## C₈H₁₀N₂ (space group P2₁/c)
DFT (r2SCAN) results
directional harmonic mean hole mass ⟨1/mh*⟩⁻¹: 1.645 m0

## Ti₂NbCu₁₂ (space group I4/m), P = 15 GPa
DFT-PBEsol results
density of electronic states g(E) within roughly 0.4 eV on either side of the Fermi level: 0.528 states/eV per atom